Calculated properties

Within GFN1-xTB (tight binding), Ga3InNAs3 in Amm2 (remark: without LO-TO splitting) is found to have a highest zone-center phonon of 297 cm-1.

Within rev-vdW-DF2, Pt5Hf in Cmmm is found to have a formation energy of -0.8 eV/atom.

Within PET-MAD-S 1.6 (machine-learned potential), Zn2Hg3CdS6 in P3m1 (remark: without LO-TO splitting) is found to have a highest zone-center phonon of 328 cm-1.

Within PET-MAD-S 1.6+D3(BJ) (machine-learned potential), TaCsN2 in I-42d is found to have a formation energy of -1.2 eV/atom.